DFT results

Y4SeSTe4 (Imm2), neutral Y vacancy (next to 1 S and 2 Se), 30-atom cell by r2SCAN meta-GGA => mean outward shift of the defect site's first shell of neighbours 0.208 Å, largest shift of a host atom 2.288 Å
hafnium zirconium sulfide (Hf2ZrS6) (C2/m, No. 12) by PBE+D3(BJ) => calculated smallest direct gap 0.988 eV
TaNb2CN2 (P3m1, No. 156), F_C defect, 1 in 4 by DFT (PBE) => substitution energy -1.3 eV
rhombohedral BaTiO3 (R3m, No. 160), neutral Ti_i defect, 35-atom cell by DFT (PBE) => largest shift of a host atom 0.652 Å